KNaLiCu3P2 (R3m)
functional: MS2
remark: doubtful: it includes the strain energy of another functional's geometry
formation energy: -0.32 eV per atom

yttrium nickel germanide (YNiGe) (P63/mmc, No. 194)
functional: PBEsol
formation energy: -0.81 eV per atom

molybdenum rhenium telluride (MoReTe4) (P-6m2, No. 187)
functional: r2SCAN
remark: doubtful: it includes the strain energy of another functional's geometry
formation energy: -0.07 eV per atom

Cu3Co2PtNi2 intermetallic (Fmmm, No. 69)
functional: PET-OMat-S (machine-learned potential)
formation energy: 0.06 eV per atom